Computed values

Ti4Pt2B9 (P3m1, #156) by r²SCAN => formation energy from the elements -0.88 eV/atom
Ba6Hf5TiO18 (Amm2, #38), (1 1 1) face by r²SCAN => surface formation energy 1.38 J m-2
Rh2ZnB2 (I4/mmm, #139) by revTPSS => calculated density 9.10 g/cc, DOS at EF 0.25 per eV per atom
BePdSe2 (P4_2/mmc, #131), (0 0 1) face by r²SCAN => surface formation energy 0.71 J m-2
Cu29Se16 (Pm, #6) by r²SCAN => total magnetic moment per atom 0.00 μB per atom
copper niobate (P2_1/c, #14), (0 1 0) face by r²SCAN+U+rVV10 => surface formation energy 1.13 J m-2
Li3MgBeAl7Sb4Te8 (P1, #1), (1 0 0) face by r²SCAN+rVV10 => surface formation energy 0.52 J m-2
Ba3H2Si2O6 (P-3m1, #164), (0001) face by band alignment in G0W0 (on r²SCAN's bands) (remark: a learned potential puts a cut that couldn't be used 0.12 J/m² lower; the crystal distorts in a learned potential) => E_vac − E_VBM (G0W0, lowest-energy surface) 5.53 eV, EA (G0W0, most stable surface) -1.34 eV
Na5Bi6Te12 (P-3m1, #164), (0001) face by r²SCAN+rVV10 => surface formation energy 0.19 J m-2
KTaN2 (Pna2_1, #33) by r²SCAN => formation energy from the elements -1.12 eV/atom
YCoGa (Pnma, #62) by GGA-PBEsol => K0 107 GPa
Na3LiMg2Zn2F12 (I4_1/acd, #142), (0 0 1) face by r²SCAN => surface formation energy 0.59 J m-2
BaLa7Zr6N14 (R-3) by r²SCAN => calculated density 7.16 g/cc, cohesive energy Ec 6.27 eV/atom, DOS at EF 0.243 per eV per atom
Hf3GeSi5 (Cmcm, #63) by r²SCAN => volume per atom 16.4 Å^3/atom
Mg2NiIr2Si (Cmcm, #63) by r²SCAN => total magnetic moment per atom 0.00 μB per atom
CaPb3Ru4O14 (R-3m, #166), (10-11) face by r²SCAN => surface formation energy 0.91 J m-2
Ni2PdPt2 (R-3m, #166) by r²SCAN => calculated density 14.82 g/cc, signed distance to the hull of all other phases (positive above) 41 meV atom⁻¹, cohesive energy Ec 5.02 eV/atom, DOS at EF 0.42 per eV per atom
Li2CuPSe4 (I-4, #82), (0 0 1) face by r²SCAN (remark: may be polar) => surface formation energy 0.85 J m-2
Al4V7O16 (R-3m, #166), (0001) face by r²SCAN => ionization potential 4.13 eV
Y5SiTe4 (I4/m) by r²SCAN+rVV10 => shear modulus of elasticity 36 GPa, E-modulus 92 GPa
lanthanum sulfide iodide (Pbca, #61) by r²SCAN => volume per atom 32.5 Å^3/atom
Ba2Cu2HfTe5 (C2/m, #12) by r²SCAN => total magnetic moment per atom 0.00 μB per atom
SrSiAs2 (I-42d, #122) by r²SCAN => shear modulus of elasticity 21 GPa, E-modulus 55 GPa
BaThW4Si4C2 (P4/mmm) by r²SCAN => K0 157 GPa